Calculated properties

Formula  Space group  System  Theory  Remark  Result
GaP  -  Pt-for-Ga substitution, charge +1, spin 1, about Cs symmetry, nucleus: Ga with 4 P at 2.35 to 2.38 Å, 3.86 Å from the atom with the most spin, mean of 2 alike  DD-PBE0 on HSE06 geometries  the ground state is unsure; rough, as it's sensitive to the k-mesh; the isotropic part lacks core polarization  isotropic hf interaction constant a of ⁶⁹Ga 31.0 MHz; b(⁶⁹Ga) (axial hf term, A∥ = a + 2b) 3.65 MHz
c-In2O3  -  defect pair of a N-for-O substitution and an Al-for-In substitution, charge +2, spin 1/2, on the In site with 6 O at a mean 2.19 Å, about C1 symmetry, nucleus: In with 6 O at 2.13 to 2.36 Å, 3.34 Å from the atom with the most spin  PBEsol on HSE06 geometries  the isotropic part lacks core polarization  A_iso(¹¹⁵In) 123 MHz; b(¹¹⁵In) (A∥ = a + 2b) 8.95 MHz
InP  -  defect pair of a S-for-P substitution and a Be-for-In substitution, in its lowest form at each charge  HSE  -  lowest principal elastic dipole moment at charge 0 (positive sign: defect expands the lattice) -10.6 eV; second-largest principal component of the elastic dipole tensor for charge state 0 (positive if the defect expands the lattice) -10.6 eV; largest principal value of the elastic dipole tensor in charge state 0 (positive for lattice expansion) -9.7 eV
Ru(0001), with a quarter layer of O in hcp hollows (2×2)  -  O atom (bonded to S, and to Ru of the surface) of intact adsorbed SO2, coverage 0.99 per nm²  RPBE ΔSCF on r2SCAN+rVV10 geometries  not checked against measurements  BE(O 1s) + Φ(adsorbate-free surface) − BE(O 1s, O bonded to S in SO2 gas) -4.37 eV
monoclinic ZrO2  P21/c  Ge on Zr's site next to Hf on Zr's site, charge +1, spin 1/2, about C1 symmetry, nucleus: O with 1 Ge at 1.89 Å and 2 Zr at 2.14 to 2.28 Å, 2.63 Å from the atom with the most spin  HSE  -  ¹⁷O HFC principal value Aii (lowest in magnitude) 3.25 MHz; ¹⁷O A-tensor eigenvalue of intermediate magnitude 3.57 MHz; oxygen-17 hyperfine interaction tensor eigenvalue farthest from zero -15.8 MHz; core correction A1c to the ¹⁷O Fermi-contact hyperfine coupling 5.08 MHz
bare Ir(111) slab  -  C atom (bonded to 2 H and 2 C; one of 2 alike) of intact adsorbed (1,3-cyclohexadiene)(methylcyclopentadienyl)iridium, coverage 0.98 per nm²  r2SCAN ΔSCF on r2SCAN+rVV10 geometries  not checked against measurements; partly dissociated, with a bond stretched by over 18%  initial-state part of the C 1s shift (relative to C bonded to 2 H and 2 C in gaseous Ir(MeCp)(chd), after adding the adsorbate-free surface's work function) 2.15 eV
gas-phase protolysis YCp3 + N2H4 → Y(NH2NH)Cp2 + CpH  -  -  PBE0-D3(BJ)//ωB97X-D3(BJ)  the same calculation in ωB97M-V missed its lab check on transition metals' reaction enthalpies  reaction enthalpy ΔHr (298 K) 46.1 kJ mol⁻¹
amorphous InGaZnO4 with a low mass density of 5.53 g cm⁻³  -  O atom (bonded to 2 In, 1 Ga and 1 Zn; 3.81 Å from the defect) at an O vacancy with one H 3.2 Å away (charge -1; as H on metal; the missing O was bonded to 3 In and 1 Ga; the metals nearest to the vacant site are Zn at 1.4 Å, In at 1.8 Å, In at 2.3 Å, Ga at 3.0 Å and Ga at 3.5 Å)  LAK on r2SCAN geometries  such values missed their lab check; a learned potential made the glass; metals trap two of the electrons, and in HSE06 such forms are almost never as stable as charge +1; includes a lasting rearrangement of the glass  ¹⁷O C_Q -1.78 MHz
Zr at the coincidence-site interface formed by Cu(111) and wurtzite-type AlN(0001) with Al termination  -  most stable site, one solute atom per 0.72 nm², matched at 13:9 surface cells, rotated by 13.9°, AlN strained by -2.2% and -2.2%  r²SCAN  an idealized interface, with no sites tried inside the AlN  distance from the Zr solute to the nearest Cu atom 2.61 Å; distance from the Zr solute to the nearest N atom 2.79 Å; distance from the Zr solute to the nearest Al atom 2.89 Å; on-site moment of the Zr solute by Hirshfeld population analysis 0.00 μ_B; site volume of the Zr solute from Voronoi tessellation 14.0 Å³
wurtzite GaN  P63mc  Mg on Ga's site next to interstitial F, charge -1, spin 1/2, about Cs symmetry, nucleus: N with 3 Ga at 1.89 to 1.95 Å, with the most spin  HSE  -  local p-channel spin population (PAW-sphere projection) 0.537 electrons
amorphous Si2N2O with NH2, OH and NH surface densities of 1.7, 3.4 and 3.4 nm⁻², respectively  -  etch step (*O)Si(OH)3 + H2O(g) → *OH + Si(OH)4(g) (H2O breaking the last Si-O back bond; once the site has reacted with 2 H2O), at the Si that starts bonded to O at 1.62, O at 1.62, O at 1.63 and O at 1.63 Å, whose 1.62 Å bond breaks, 1.18 nm² cell  r2SCAN+rVV10  its edge-sharing tetrahedra may be unusually reactive; one patch of a glass that a learned potential made; one site of one small amorphous model; the surface is metastable, as it has a lower form  ZPE contribution to the overall reaction energy (reactants and products both separated) 0.01 eV
aqueous [Sn(C2H7NO)(OH)(H2O)]⁺  -  distorted seesaw, singlet, ligand bound by 1 alcohol OH and 1 amine N, protonated at coordinated alcohol O; ligand, in any protonation state: ethanolamine  ωB97M-V/SMD//B3LYP-D4 with no outer waters  -  intrinsic atomic orbital partial charge on tin 1.09 e; intrinsic atomic orbital charge on the ethanolamine ligand 0.39 e; net charge of the inner-sphere water molecule in the intrinsic atomic orbital basis 0.12 e; IAO fragment charge of the hydroxido ligand -0.60 e; charge of the most positive hydrogen atom in the intrinsic atomic orbital basis 0.428 e
HfF4(-111) surface  -  reaction Hf(C2H5)2* + 2 F* → Hf vacancy + HfF2(C2H5)2(g) at a top Hf atom (originally bonded to 6 F), 1.78 nm² cell  RPBE//r2SCAN+rVV10  not checked against measurements  desorption energy of the volatile etch product 0.59 eV
clean alpha-Al2O3 (1-102)  -  ordered monolayer of the carboxylic acid C13H26O2 (R-COOH → RCOO* + H*, R = dodecyl, H* on a surface anion), 4.11 molecules per nm², 1 per cell  optB88-vdW on rev-vdW-DF2 geometries  this kind of calculation missed its lab check; such changes were mostly too negative  work function change upon coating (vacuum level shift, no band bending) -1.42 eV
In2O3 (Ia-3) with Si on 1.56% of the In sites (4.8×10²⁰ cm⁻³)  -  periodic array of neutral dopants, site beside 6 O, at the undoped r2SCAN lattice, site symmetry -3, no spin-orbit coupling  TASK on r2SCAN geometries  the same calculation in HSE06 missed its lab check; another form is close in energy, and other methods may prefer it  calculated doping-induced band gap change between the host-like band edges -0.064 eV
one Se atom on free-standing graphene with a divacancy whose 4 rim atoms are replaced by N  -  at the transition state for passing through  rev-vdW-DF2 on r2SCAN+rVV10 geometries  the top is no saddle, but the path's highest minimum; the spin state depends on the k-mesh  total m_spin 0.67 μ_B